DFT results

r2SCAN+rVV10 run on otherwise H-passivated (110) surface of Si, band of the bend of SiH bonded to three Si (4 modes per cell) beside the reacting site before the step AsH3(g) → AsH2* + H* (at two bonded surface atoms (bare Si and bare Si)), simulation cell of 1.3 nm² finished: mean harmonic wavenumber weighted by IR intensity = 626 cm⁻¹, harmonic wavenumber with deuterium substituted for hydrogen = 468 cm⁻¹
r2SCAN+rVV10 run on (110) surface of GaAs with one OH group bonded to each outermost gallium and one hydrogen atom to each outermost arsenic, band of the Ga-O stretch of OH bonded to Ga (3 modes per cell) at the reacting site after the step O-H* + SiMe3(NMe2) → O-SiMe3* + HNMe2, simulation cell of 1.4 nm² (remark: the product may have lower forms) finished: mean harmonic wavenumber weighted by IR intensity = 623 cm⁻¹, harmonic wavenumber with deuterium substituted for hydrogen = 605 cm⁻¹
r2SCAN+rVV10 run on SiO2(101) (α-cristobalite, 4.9 single silanols/nm²), band of the bend of SiH bonded to two N and O (the lower in wavenumber of 2 such; one mode per cell) at the reacting site after the step O-SiMe3* + SiH(NMe2)3 → O-SiH(NMe2)2* + SiMe3(NMe2) (earlier: SiMe3(NMe2) binds at O-H and loses NMe2 as HNMe2), simulation cell of 1.6 nm² (remark: such values missed their lab check in r2SCAN+rVV10; the product may have lower forms) finished: harmonic vibrational frequency = 842 cm⁻¹
DFT-PBEsol run on β-Si3N4(0001) with 6.0 NH2/nm² and 6.0 NH/nm², band of the scissor of NH2 bonded to Si (4 modes per cell) at the reacting site after the step Ru(dmbd)(CO)3 → Ru(dmbd)(CO)2* + CO (dmbd = 2,3-dimethylbutadiene), simulation cell of 1.5 nm² (remark: such values missed their lab check in r2SCAN+rVV10; the product may have lower forms) finished: mean harmonic wavenumber weighted by IR intensity = 1461 cm⁻¹
HSE06 at r2SCAN's lattice run on wurtzite AlN, calcium replacing aluminum neighboring carbon replacing nitrogen, charge +4, C1 symmetry, local vibrational mode: the only one, mainly a stretch of N-C finished: harmonic frequency = 2233 cm⁻¹
RPBE at r2SCAN's lattice run on 3C-SiC (space group F-43m), interstitial nitrogen atom, 3C polytype, charge -1, C1 symmetry, local vibrational mode: the highest of 2 finished: harmonic frequency = 1331 cm⁻¹
DFT-PBEsol run on amorphous InGaZnO4 with 6.9 OH per nm², band of the bend of OH bonded to two Zn (mixed with the Mo-O stretch of O bonded to Ga and Mo; the 2nd highest in wavenumber of 3 such; one mode per cell) at the reacting site before the step O-MoO2Cl* + H2O → O-MoO2(OH)* + HCl (earlier: MoO2Cl2 binds at O-H and loses Cl as HCl), 1.2 nm² cell (remark: such values missed their lab check in r2SCAN+rVV10; one small patch, and a learned potential made the glass) finished: harmonic vibrational frequency = 777 cm⁻¹
DFT-r2SCAN run on 2H-MoS2, fluorine replacing sulfur neighboring carbon replacing sulfur, 2H polytype, at the measured lattice, charge -1, Cs symmetry, local vibrational mode: the 2nd highest of 4 finished: harmonic frequency = 649 cm⁻¹, ω_harm (¹²C → ¹³C at the defect's C) = 625 cm⁻¹